Calculated properties

compound	symmetry	functional	calculated VBM–CBM gap [eV]
ScAlN2	P-4m2	DFT-PBE	2.2
GePdSi	P4/nmm, No. 129	DFT-PBEsol	0.0